DFT results

* isolated Cu adatom at the B-type step (triangular microfacet) on Zn(0001): r2SCAN+rVV10 energy change on moving from the terrace to the foot of the step -1.147 eV
* isolated W adatom at the B-type step (triangular microfacet) on Ru(0001): RPBE (remark: the adatom is metastable, as it's lower once it enters or rearranges the surface) energy change on moving from the terrace to the foot of the step -0.634 eV